Simulation summary

clean Pt(111) surface, reaction MoO2Cl2 → MoO2Cl* + Cl* at a full inhibitor layer of butanethiol (bound by BuSH → C4H9S* + ½ H2; 5.4 per nm²), 1.67 nm² surface unit cell, gas-phase pressure of 10 Pa
functional: transition-state theory on optB88-vdW//r2SCAN+rVV10
remark: not checked against measurements; from a constrained structure, not a true saddle; the top may be a constrained point on the way into the layer; with estimated vibrations
log10 of the rate constant from the adsorbed state in s⁻¹ at 400 °C: -0.3

CsCl-type RuSi(110) slab with Ru/Si termination and a NH adsorbate layer, lateral cell area: 0.97 nm²
functional: RPBE//rev-vdW-DF2
remark: not checked against measurements; the surface itself rearranges; lies above a mixture of thinner and denser layers in rev-vdW-DF2
E_form per adsorbate (mean, 9.3 nm⁻², reference states NH3(g), H2(g)): 0.54 eV
E_form per adsorbate (mean, 13.4 nm⁻², reference states NH3(g), H2(g)): 0.70 eV

amorphous In-Zn oxide (In:Zn = 1:3), O atom (bonded to 1 In and 2 Zn; to 3 In and 2 Zn without the defect; 2.75 Å from the defect) at an O vacancy holding two H (charge +2; as one H on metal and a hydroxyl; the missing O was bonded to 1 In and 3 Zn; nearest metals Zn at 2.0 Å, Zn at 2.3 Å, Zn at 2.4 Å, In at 2.4 Å and Zn at 3.2 Å)
functional: DFT (r2SCAN)
remark: such values missed their lab check; a learned potential made the glass
nuclear quadrupole coupling constant C_Q of ¹⁷O: 2.31 MHz
quadrupolar asymmetry parameter ηQ: 0.55

pristine Si(100) in the p(2×2) asymmetric-dimer structure, band of the Mo-O stretch of O bonded to Mo and Si (mixed with the skeletal bend at Si bonded to O and three Si; one mode per cell) at the reacting site after the step MoO2Cl2 → MoO2Cl* + Cl*, A_cell = 1.2 nm²
functional: rev-vdW-DF2
remark: not checked against measurements; the product may have lower forms
per-cell infrared absorption intensity for light polarized normal to the surface: 0.5 km/mol

neutral Te atom interacting with a neutral Re atom in vacuum, lowest-lying state found, classical elastic scattering, repulsive part of the interaction, vs. relative kinetic energy
functional: scalar-relativistic CCSD(T)
remark: not checked against measurements
momentum-transfer cross section at 100 eV: 5.76 Å²

α-quartz SiO2 (P3221), As on Si's site, charge 0, spin 1/2, about C2 symmetry, nucleus: O with 1 Si at 1.63 Å and 1 As at 1.74 Å, 1.74 Å from the atom with the most spin, mean of 2 alike
functional: DD-PBE0 on HSE06 geometries
remark: this charge is never the stable one
¹⁷O Fermi contact term: -22.0 MHz
anisotropic ¹⁷O hyperfine coupling constant b (A∥ = a + 2b): -7.29 MHz
quadrupolar coupling constant χ of oxygen-17: -8.07 MHz
spin-up minus spin-down electron count in the atom's Voronoi cell: 0.037 electrons

V_O with added F near the a-Al2O3/a-InGaZn4O7 interface, within non-crystalline Al2O3, 0.1 Å from interface no. 1
functional: hybrid DFT (HSE06)
remark: one site in one model
M_tot (spin) for charge state +1: 0.00 μ_B
distance from the F atom to its nearest bonded neighbor, Al, in the +1 charge state: 1.854 Å
q_IAO(F), charge state +1: -0.58 e

one strontium atom on a free-standing, defect-free hexagonal BN monolayer, at the top of the penetration barrier
functional: r2SCAN+rVV10
vertical distance from the sheet midplane: 0.06 Å
atoms-in-molecules (AIM) charge on Sr: 1.49 e
Hirshfeld magnetic moment of Sr: 0.10 μ_B
total magnetic moment: 0 μ_B
r_min(Sr–N): 2.28 Å
r_min(Sr–B): 2.39 Å

formation of the loosely bound complex SnH(NH3)⁻ and a free H atom by DEA to SnH2(NH3) in the gas phase
functional: PBE0-D3(BJ)//ωB97X-D3(BJ)
remark: not checked against measurements
thermodynamic threshold (T = 0 K): 1.90 eV

otherwise adsorbate-free Si(001)-(2×1), reaction GeH3* → GeH2* + H* (decomposition of an adsorbed fragment; the group's H moves to a surface Si atom that is three or more bonds from its site, and its Ge atom bonds to a surface Si atom that is two bonds from its site) at the two atoms of one dimer (Ge-GeH3 and Ge-H), lateral cell area of 2.36 nm²
functional: RPBE//r2SCAN+rVV10
remark: r2SCAN+rVV10 missed its lab check on barriers; a bare dimer is flat rather than buckled in some state; a lower path may exist; a spin crossing wasn't calculated; a structure isn't fully relaxed
activation energy: 0.76 eV
reverse activation energy: 1.23 eV

Si4O5N2 glass, one NH3 molecule, at one cell's bottleneck, in a ring of 7 Si, 2 N and 5 O atoms, centred 1.79 Å from the nearest atom of the undisturbed glass, closest contact N to Si 1.80 Å
functional: rev-vdW-DF2 on r2SCAN+rVV10 geometries
remark: not checked against measurements; a learned potential made the glass; bonds of the glass change
overall permeation barrier along the optimal minimum-energy path (MEP) through the glass, referenced to the isolated gas species: 1.12 eV
diffusion activation energy ED (maximum along the most favourable pathway through the glass, measured from the most stable site): 2.18 eV

rhombohedral molybdenum disulfide, Cu_i center
functional: hybrid DFT (HSE06)
remark: a lower state may be missing; this method missed its lab check
highest thermodynamically stable charge state: 1 e
lowest stable net charge: 0.00 e